First-principles data

According to DFT (r2SCAN), orthorhombic Na2GeS3 [Cmc2_1] has an electron effective mass for density of states calculations of 3.00 m_0, a m*_DOS,h of 2.61 m_0, a smallest splitting between the lowest and next conduction bands near the conduction band minimum of 0.00 eV, an electron effective mass in the lightest direction of 1.16 m_0, a heaviest principal electron mass of 1.51 m_0 and an energy of the lowest opposite-spin conduction state above the conduction band minimum of 0.00 eV.
At the HSEsol level, MgZnO2 [P-4m2] shows a ΔEf of -2.2 eV/atom.
According to hybrid DFT (HSE06), orthorhombic CaSn2O5 (calcium tin oxide) [Cmcm] has a V/N of 14 Å³/atom.
According to r²SCAN+rVV10, a (1 0 -1) slab of monoclinic PbAs2Te4 [C2/m] has an E_surf of 0.3 J m⁻².
According to r²SCAN+rVV10 with independent particles and HSE06's gap, where absorption reaches 1 per μm, cubic Lu2ZnS4 (lutetium zinc sulfide) [Fd-3m] (remark: 1.51 eV above the gap) has an optical absorption edge taken at α = 1 μm⁻¹ of 3.15 eV.
According to r²SCAN+rVV10, tetragonal CdTe3 (cadmium telluride) [I4/mcm] has a calculated band gap Eg of 0.0 eV.
At the optB86b-vdW level, trigonal PSe2 [P-3m1] shows an E_hull (compound itself excluded from the hull) of 39 meV atom⁻¹.
According to Boltzmann equation in the hybrid HSE06, monoclinic iron phosphate [P2_1/c] has a relative coherence contribution to the lattice thermal conductivity at 300 K (BTE, HSE06) of 22.52 % and a mean frequency-normalised phonon linewidth at 300 K from HSE06 Boltzmann transport of 4.13 %.
According to DFT (r2SCAN), monoclinic CaAl2O4 (monocalcium aluminate) [P2_1] has a calculated band gap Eg of 5.0 eV.
At the r²SCAN+U level, a (10-11) slab of rhombohedral MgNiB2O6 [R-3] (no spin) shows an E_surf of 1.9 J m⁻².
At the HSE06+D3 level, BaCdS2 [R-3m] shows a magnetic moment per atom of 0.0 μB/atom.
According to r²SCAN+rVV10, monoclinic As4S3 (tetraarsenic trisulfide) [P2_1/m] has a magnetic moment per atom of 0.0 μB/atom.
According to HSE06, on the structure from r²SCAN, monoclinic CuMoO4 (copper molybdate) [Cm] has a high-frequency dielectric constant of 3.91.
At the DFT (PBEsol) level, tetragonal Ca5Ge3 (calcium germanide) [I4/mcm] shows a ΔEf of -0.7 eV/atom.
According to r²SCANh, trigonal LaScNb6O12 (lanthanum scandium niobium oxide) [P-31m] has a V/N of 13 Å³/atom.
At the DFT (r2SCAN) level, Zr6Ti2Re [R-3] shows a density of 7.26 g/cm3, an E_hull (compound itself excluded from the hull) of 88 meV atom⁻¹, a crystal binding energy relative to isolated atoms of 5.68 eV/atom and a total DOS at the Fermi energy of 0.94 per eV per atom.
At the r²SCAN+rVV10 level, Li2Ge2S5 [Pmm2] shows a density of 2.82 g/cm3, an E_hull (compound itself excluded from the hull) of 24 meV atom⁻¹ and a crystal binding energy relative to isolated atoms of 3.77 eV/atom.
At the r²SCAN+D4 level, GaGeSe [P3m1] shows a ΔEf of -0.4 eV/atom.
According to DFT (r2SCAN), a (1 1 1) slab of γ-bismuth tungstate has an E_surf of 0.7 J m⁻².
At the r²SCAN+U level, tetragonal Mg4WO5 (magnesium tungsten oxide) [I4/m] shows a V/N of 10 Å³/atom.
At the r²SCAN+rVV10 level, monoclinic ordered CuMgHg1.5Cd0.5GaTe5 [C2] shows a density of 6.15 g/cm3, an E_hull (compound itself excluded from the hull) of 18 meV atom⁻¹ and a crystal binding energy relative to isolated atoms of 2.74 eV/atom.
At the hybrid DFT (HSE06) level, KYHf3CN4 [R-3m] shows a calculated band gap Eg of 0.9 eV.
At the r²SCAN+U level, rhombohedral CuLaO3 shows a rigidity modulus of 70 GPa and a Young's modulus E of 186 GPa.
According to r²SCANh, monoclinic Nb5Ba3O14N [Cm] has a magnetic moment per atom of 0.0 μB/atom.
According to r²SCAN+rVV10, La2SnS5 [Pbam] has a bulk modulus B0 of 82 GPa.
At the r²SCAN+rVV10 level, rhombohedral YScSnSe4 (yttrium scandium tin selenide) [R3m] shows a V/N of 27 Å³/atom.
According to DFT (r2SCAN), monoclinic NaLuF4 (sodium lutetium fluoride) [C2/m] has a magnetic moment per atom of 0.0 μB/atom.
At the DFT (r2SCAN) level, orthorhombic Tl2WO4 (thallium tungstate) [Pnma] shows a V/N of 20 Å³/atom.
According to r²SCAN+rVV10, orthorhombic Ba6Ag2Zn intermetallic [Fmmm] has a magnetic moment per atom of 0.0 μB/atom.
At the DFT (r2SCAN) level, monoclinic CsK2Fe8Te8 (cesium potassium iron telluride) [Cm] shows a density of 5.17 g/cm3, a crystal binding energy relative to isolated atoms of 3.45 eV/atom and a total DOS at the Fermi energy of 0.34 per eV per atom.
According to r²SCAN+rVV10, orthorhombic BaCaV2O7 (barium calcium vanadium oxide) [Pnma] has a magnetic moment per atom of 0.0 μB/atom.
According to DFT (r2SCAN), a (1 0 3) slab of tetragonal Na4Ag2O (sodium silver oxide) [I4/mmm] has an E_surf of 0.3 J m⁻².